First-principles data

Crystal; Case; Method; Remark; Result
MoOCl2 on O-precovered Mo(110) (6.2 O/nm²); 1.12 nm² cell; rev-vdW-DF2; "the layer rearranges into a higher form than its reference, and a lower one may exist; an adsorbed state may be short-lived"; "adsorbate net charge from Bader charge analysis -1.35 e; change in work function due to adsorption -0.07 eV; maximum harmonic vibrational wavenumber of the adsorbate 575 cm^-1"
benzaldehyde adsorbed on bare β-Mo2N(001); coverage 0.69 per nm², intact; r²SCAN+rVV10; the surface is metastable, as it has a lower form; "Q_Bader(adsorbate), net -1.61 e; adsorbate-induced work function change -0.08 eV"
SiH2(NHtBu)2 adsorbed on a free monolayer of MoS2; coverage 0.72 per nm², intact; r²SCAN+rVV10; -; "Q_Bader(adsorbate), net 0.01 e; adsorption-induced vacuum level shift -0.18 eV"
cyclo-CCCCHCHCH adsorption structure on Ir(111); -; rev-vdW-DF2; -; "adsorbate net charge from Bader charge analysis -0.43 e; work function change upon adsorption at one adsorbate per 1.03 nm² -0.66 eV; maximum harmonic vibrational wavenumber of the adsorbate 3094 cm^-1"
atomic H adsorbed on bare TaC(100); coverage 0.78 per nm²; r²SCAN+rVV10; -; "Q_Bader(adsorbate), net -0.48 e; adsorbate-induced work function change 0.30 eV; unsigned net spin moment of the adsorbate by Hirshfeld population analysis 0.00 μ_B"
N2 adsorbed on a free monolayer of h-BN; coverage 0.74 per nm², intact; r²SCAN+rVV10; -; "Q_Bader(adsorbate), net -0.01 e; adsorption-induced vacuum level shift 0.00 eV"
BF3 adsorbed on bare anatase TiO2(101); coverage 0.86 per nm², intact; r²SCAN+rVV10; -; "Q_Bader(adsorbate), net 0.02 e; adsorption-induced vacuum level shift 0.87 eV"
CH3CCCCH3/RuAl(100) (Al-terminated); -; rev-vdW-DF2; -; "adsorbate net charge from Bader charge analysis -1.59 e; work function change upon adsorption at one adsorbate per 1.07 nm² 0.18 eV; maximum harmonic vibrational wavenumber of the adsorbate 2977 cm^-1"
Al(EtCp)Cl adsorbed on Al/Co-terminated CoAl(110); -; rev-vdW-DF2; -; "adsorbate net charge from Bader charge analysis -0.38 e; work function change upon adsorption at one adsorbate per 0.91 nm² -0.38 eV; maximum harmonic vibrational wavenumber of the adsorbate 3038 cm^-1"
SiH3SiHSiH3 adsorbed on Si-terminated C54-TiSi2(111) precovered with 10.3 Cl per nm²; 1.36 nm² cell; rev-vdW-DF2; "the surface itself rearranges; the layer rearranges into a higher form than its reference, and a lower one may exist; an adsorbed state may be short-lived; the layer has a lower arrangement that the search missed; may include a further rebuilding of the surface"; "adsorbate net charge from Bader charge analysis 0.14 e; change in work function due to adsorption -0.11 eV; maximum harmonic vibrational wavenumber of the adsorbate 2192 cm^-1"
H2 adsorbed on α-cristobalite SiO2(101) with 4.9 Si-CH3 per nm²; coverage 0.61 per nm², intact; r²SCAN+rVV10; -; "Q_Bader(adsorbate), net 0.00 e; adsorption-induced vacuum level shift 0.01 eV"
atomic F adsorbed on amorphous HfO2 with 6.7 F per nm²; coverage 0.84 per nm²; r²SCAN+rVV10; "one small patch, and a learned potential made the glass; the surface is metastable, as it has a lower form"; "Q_Bader(adsorbate), net -0.73 e; adsorption-induced vacuum level shift 0.64 eV; unsigned net spin moment of the adsorbate by Hirshfeld population analysis 0.00 μ_B"